r²SCAN with HSE06 band edges predicts that Tb on Ca's site in CaMgSi in Pnma (remark: 4f levels left out) has a donor level (+1/0) above Ev of 0.28 eV and a donor level (+1/0) below Ec of 0.01 eV. r²SCAN+rVV10 with HSE06 band edges gives Va_Se in CdCu₂GeTe₂Se₂ in No. 42 (in the growth that favours it most) (remark: further charges may be stable) an energy of formation for net charge 0 with the electron chemical potential at the VBM of 1.74 eV.